| formula | system | theory | remark | energy barrier of the most facile single hop [eV] |
|---|---|---|---|---|
| an extra Mg atom in amorphous Ru50Zr50 | relaxed from the largest voids, mean over sites | r2SCAN | this method missed its lab check; a learned potential made the glass; some hops end in hardly any well; single hops understate the barrier to diffusion | 1.24 |